Q: What does optB88-vdW on rev-vdW-DF2 geometries give for an ordered monolayer of the thiol C18H38S (R-SH → RS* + ½ H2, R = octadecyl) on adsorbate-free Cu(110) surface (remark: not checked against measurements; without the metal adatoms that real thiolates bind; a thicker slab binds a little more weakly; a small difference, which magnifies errors)?
A: The differential reaction energy per molecule from 3.72 to 4.46 molecules/nm² (negative = favorable) is -3.8 eV and the differential reaction energy per molecule from 4.46 to 5.58 molecules/nm² (negative = favorable) is -3.0 eV.